Computed values

formula & space group & functional & vib. free energy (50 K) [meV per atom] & vib. free energy (100 K) [meV per atom] & vib. free energy (200 K) [meV per atom] & vib. free energy (298 K) [meV per atom] & vib. free energy (600 K) [meV per atom] & vib. free energy (1000 K) [meV per atom] \\
\hline
Y3Ge5 & Fdd2 & r²SCAN & 26 & 21 & 0.0 & -33 & -178 & -430 \\
CrZrO4 & P2/c & r2SCAN+U & 74 & 73 & 67 & 54 & -20 & -173 \\
2H-niobium(IV) sulfide & P6$_3$/mmc, no. 194 & r2SCAN+rVV10 & 47 & 45 & 33 & 12 & -91 & -287 \\
TlMoO$_2$(PO$_4$) & Fddd, no. 70 & r²SCAN & 78 & 75 & 61 & 41 & -56 & -237 \\
Sc$_4$AsTe$_3$ & Cmmm, no. 65 & r²SCAN & 27 & 22 & 0.0 & -32 & -177 & -427 \\
CuTaS$_3$ & Pnma, no. 62 & r²SCAN & 41 & 38 & 23 & -2 & -119 & -333 \\
CaB$_4$S$_7$ & Pmn2$_1$, no. 31 & r²SCAN & 72 & 71 & 63 & 47 & -34 & -197 \\
Ba4Ti3O10 & Fmm2 & r²SCAN & 56 & 54 & 43 & 24 & -74 & -259 \\
C3H3N3O2 & P21/c & r2SCAN+rVV10 & 186 & 185 & 178 & 168 & 117 & 11 \\
TiCu3 & Pmmn & r²SCAN & 33 & 30 & 14 & -13 & -139 & -365 \\
Co$_3$NiSi$_8$ & Pm$\bar{3}$m, no. 221 & r²SCAN & 55 & 54 & 47 & 30 & -58 & -233 \\
MnInCrSe$_3$ & Cmcm, no. 63 & r²SCAN & 24 & 17 & -8 & -45 & -202 & -469 \\
C9H14AgN5S3 & P6_3/m, No. 176 & r2SCAN+rVV10 & 208 & 206 & 198 & 187 & 132 & 22 \\
Sr$_3$NF$_3$ & Pm$\bar{3}$m, no. 221 & r²SCAN & 36 & 33 & 16 & -11 & -136 & -361 \\
YIrGe$_2$ & Immm, no. 71 & r²SCAN & 28 & 24 & 4 & -27 & -166 & -410 \\
RbTbS$_2$ & R$\bar{3}$m, no. 166 & r2SCAN+rVV10 & 29 & 24 & 3 & -29 & -170 & -417 \\
Ba$_2$TbNbO$_6$ & I4/m, no. 87 & r²SCAN & 50 & 47 & 33 & 9 & -101 & -305 \\
MgAs$_2$ & I4$_1$22, no. 98 & r²SCAN & 33 & 29 & 10 & -19 & -150 & -384 \\
HfZrN2 & P63/mmc & r²SCAN & 65 & 64 & 56 & 40 & -45 & -214 \\
BaBi$_2$F$_8$ & C2/m, no. 12 & r²SCAN & 36 & 32 & 14 & -14 & -143 & -372 \\
Ag$_3$VSe$_4$ & P$\bar{4}$3m, no. 215 & r2SCAN+rVV10 & 25 & 18 & -8 & -46 & -203 & -472 \\
C$_{12}$H$_{16}$N$_6$Zn & Fddd, no. 70 & r2SCAN+rVV10 & 214 & 213 & 208 & 198 & 150 & 50 \\
SbAsP$_2$ & Cm, no. 8 & r2SCAN+rVV10 & 37 & 33 & 14 & -15 & -144 & -375 \\
SrInAs & Pnma, no. 62 & r2SCAN+rVV10 & 20 & 14 & -14 & -53 & -216 & -492 \\